According to PBE0, copper iron selenide [P-42m] (based on the r2SCAN crystal structure) has a calculated band gap of 2.21 eV.
At the r²SCAN+rVV10 level, ruthenium diselenide [Pa-3] shows a lattice constant a of 5.951 Å. Experimentally, RuSe2 (Pa-3) has a = 5.93 Å (C2 (pyrite type), diffraction).
According to LAK, Ni3Sn4 [C2/m] has an elastic constant C33 of 162 GPa, an elastic constant C44 of 59.7 GPa and an elastic constant C66 of 42.3 GPa.
At the G₀W₀@PBE level, tetragonal CsAuI3 perovskite (structure relaxed with r2SCAN+rVV10) shows a calculated least direct gap of 0.85 eV. Measurements on it find an optical gap of 1.31 eV (distorted perovskite, optical reflectivity).